Computed values

polar orthorhombic (Pca21) Hf0.5Zr0.5O2 with Al on 6.25% of the cation sites and P on 6.25% of the cation sites, stress-free, one quasi-random Hf14Zr14Al2P2O64 cell, single domain, axis 1 the long one and 3 along the polarization as counted from fluorite by HSE06 (remark: not checked against measurements; uncertain, as one strain is very soft) → piezoelectric charge coefficient (d31) -10.6 pm/V, piezoelectric charge coefficient (d32) -2.0 pm/V, piezoelectric charge coefficient (d15) -10.8 pm/V, piezoelectric charge coefficient (d24) 6.6 pm/V